Simulation summary

crystal; symmetry; case; method; remark; result
NiTe; No. 166; crystal structure from r2SCAN; DFT (r2SCAN); without dispersion, so weakly bound layers or chains may lie too far apart; ⟨v_F⟩ 5.23 ×10⁵ m/s
gaseous (CH2SiH2)2; -; name: 1,3-disilacyclobutane; ωB97X-D3(BJ); -; zero-point vibrational energy 2.395 eV
(10-10)-plane 180° domain wall of wz-Al0.917La0.083N; -; zigzag inversion domain wall IDB*, one random distribution of the alloying elements, 216 sites in the model; PBEsol on r2SCAN+rVV10 geometries; not checked against measurements; "domain wall formation energy per unit area 160 mJ/m²; average Peierls-type barrier for one-step motion of a flat domain wall 510 mJ/m²"
W(CH)(ads) → W(ads) + CH(ads) on W(110); -; -; harmonic transition-state theory on r2SCAN+rVV10//rev-vdW-DF2; the same calculation in rev-vdW-DF2 missed its lab check on barriers; "log10(k_f/s⁻¹) at 200 °C 11.5; log10(k_f/s⁻¹) at 300 °C 11.7; log10(k_f/s⁻¹) at 400 °C 11.8; log10 of the backward rate constant in site⁻¹ s⁻¹ at 300 °C and unit coverages 7.8"
an isolated pair of neutral Rh and Sb atoms; -; lowest electronic state found, head-on collision, by centre-of-mass energy; scalar-relativistic LDA; not checked against measurements; "r_min(E = 1000 eV) 0.710 Å; r_min(E = 3000 eV) 0.513 Å"
gas-phase reaction TaCl3 → TaCl2 + Cl; -; -; a collision-limit estimate on CCSD(T)//PBE0-D3(BJ); "not checked against measurements; a ground state's spin is unsure"; "log10 of the upper limit to the high-pressure-limit rate constant (s⁻¹) at 200 °C -34.4; log10 of the upper limit to the high-pressure-limit rate constant (s⁻¹) at 300 °C -25.6; log10 of the upper limit to the high-pressure-limit rate constant (s⁻¹) at 400 °C -19.3"
amorphous InGaZnO4 (cooled at 270 K/ps); -; "O atom (bonded to 3 In and 1 Zn; 3.16 Å from the defect) at interstitial H (charge +1; as a hydroxyl; nearest metals Zn at 2.4 Å, In at 2.6 Å, Ga at 2.6 Å, In at 2.8 Å and In at 2.9 Å)"; DFT (r2SCAN); "such values missed their lab check; a learned potential made the glass"; "¹⁷O quadrupolar coupling constant C_Q -2.35 MHz; η_Q 0.72"
N at the Σ9 symmetric tilt grain boundary with [1-10] tilt axis and (221) habit plane in fcc Cu; -; best interstitial site found, one segregated atom per 0.77 nm² of boundary plane; DFT (r2SCAN); this method missed its lab check; impurity segregation energy, bulk Cu interstitial site as zero (negative = exothermic segregation) -0.58 eV